AlIn2Bi2As (P-6m2), P = 1 GPa by DFT-LDA → cell length a 4.443 Å, unit-cell edge length c 11.04 Å, density 6.596 g cm⁻³, mean nearest-neighbour distance 2.693 Å, average distance from the Al site to its 3 nearest neighbors 2.565 Å
Cr13CoP6 (P3m1) by GGA-PBE → cell length a 7.220 Å, unit-cell edge length c 5.143 Å
NbRuRhCo (Pmmm), +4.5% biaxial strain in the (001) plane by GGA-PBEsol → cell length a 3.897 Å, b-axis lattice constant 3.935 Å, unit-cell edge length c 3.653 Å, density 10.55 g cm⁻³, mean nearest-neighbour distance 2.671 Å, min. Ru–1NN distance 2.671 Å
GaAlP2 (P-4m2), uniaxial strain ∥ [001]: +1.5% by GGA-PBEsol → cell length a 3.840 Å, unit-cell edge length c 5.533 Å, density 3.229 g cm⁻³, mean nearest-neighbour distance 2.365 Å, min. Al–1NN distance 2.369 Å, first-shell Al bond distance (max.) 2.369 Å